Calculated properties

Ni2CuAl [I4/mmm] (+0.5% biaxial strain in the (001) plane) was studied in mBEEF, where its volume equals 11.2 Å³/atom. Rh2CoAl4 [R-3m] was studied in r²SCAN (remark: without LO-TO splitting), where its highest zone-center phonon frequency equals 355 cm-1. Ti4W3Al [Pmmm] was studied in r²SCAN, where its volume equals 16.0 Å³/atom. Zn2SnSiSb2P2 [P1, triclinic] was studied in MS-B86bl, where its calculated band gap equals 0.72 eV. Within r²SCAN, AgZn2GaSe4 (silver zinc gallium selenide) [I-42m, tetragonal] (-1.2% uniaxial strain along [110]) is found to have a volume of 23.7 Å³/atom. ZnInPS [R3m, rhombohedral] was studied in TASK, where its mean electron effective mass equals 0.20 m_e. Within MS-PBEl, Sn2Y2Cu2As3P [Cm, monoclinic] (remark: doubtful: it includes the strain energy of another functional's geometry) is found to have a formation energy of -0.61 eV/atom. Within r²SCAN, Li2CaMgBrCl5 [P1, triclinic] is found to have a mean distance from Br to its 4 nearest neighbours of 2.745 Å. Within PBEsol, the Zr-Cr-Mn-Fe compound Zr2CrMnFe2 [C2/m, monoclinic] is found to have a formation energy of -0.22 eV/atom. Within PET-OMat-S (machine-learned potential), cubic mercury(II) telluride [F-43m, cubic] is found to have a formation energy of -0.16 eV/atom. Experimentally, HgTe (F-43m) has a formation enthalpy of -33.9 kJ/mol (298 K). Si2GeP4 [Imma, orthorhombic] was studied in r²SCAN, where its volume equals 17.7 Å³/atom. the Pt-Au compound Pt2Au [Fd-3m, cubic] was studied in PBEsol, where its Drude plasma energy (mean over directions) equals 5.468 eV and its resistivity times mean free path, ρλ (mean over directions) equals 11.00 10⁻¹⁶ Ω m². HfMoSi [Ima2] was studied in PBEsol, where its formation energy equals -0.59 eV/atom. Within HSE06, KCaScF6 (potassium calcium scandium fluoride) [P-6, hexagonal] (remark: without LO-TO splitting) is found to have a highest zone-center phonon frequency of 436 cm-1. Within r²SCAN+D3(BJ), InMoO4F [C2/m] is found to have a mean electron effective mass of 2.60 m_e. Within LDA, Au3Tl2InO6 (gold thallium indium oxide) [C2/m, monoclinic] (remark: doubtful: it includes the strain energy of another functional's geometry) is found to have a formation energy of -0.84 eV/atom. K4SiGeP4 [I222] was studied in PBEsol, where its bulk modulus equals 26 GPa. Within PBEsol, Au2TeS3 [Cc, monoclinic] is found to have a formation energy of 0.05 eV/atom. Fe2AlGaGe2 (iron aluminum gallium germanide) [P4mm, tetragonal] was studied in LDA, where its density of states within about 0.4 eV of the Fermi level equals 0.609 states/eV per atom. PdPt [R-3m] was studied in PBEsol (remark: without LO-TO splitting), where its highest zone-center phonon frequency equals 223 cm-1. Within r²SCAN+D3(BJ), γ-InSe [R3m] is found to have a lattice constant a of 4.024 Å, a lattice constant c of 25.31 Å, a density of 5.442 g/cm³, a mean distance to the nearest neighbour of 2.645 Å, a shortest distance from In to its first shell of neighbours of 2.644 Å and a longest distance from In to its first shell of neighbours of 2.787 Å. When InSe (R3m) is measured, a = 4, c = 24.946 Å (γ-3R, single crystal) and the density is 5.59 g/cm³ (rhombohedral). InGaN2 (indium gallium nitride) [R-3m, rhombohedral] was studied in PET-OMat-S (machine-learned potential), where its volume equals 11.4 Å³/atom. Within PBEsol, the La-Pd-Cd compound LaPd2Cd [R-3m, rhombohedral] is found to have a density of states within about 0.2 eV of the Fermi level of 0.528 states/eV per atom, a mean Fermi velocity of 4.854 10⁵ m/s, a shear modulus (Hill average) of 28.22 GPa, a Young's modulus (Hill average) of 75.81 GPa, an elastic constant C11 of 134.4 GPa and an elastic constant C12 of 75.26 GPa. Within PBEsol+DMFT, MoSi2-type Ti2Pd [I4/mmm] is found to have a calculated band gap of 0.00 eV.